DFT results

According to r²SCAN, Cr₅Si₃ (space group I4/mcm) has a net magnetic moment μ of 0.00 μ_B/atom.

At the r²SCAN level, HfAl2 (space group Fd-3m) shows a shear modulus G of 107 GPa and a modulus of elasticity in tension of 250 GPa.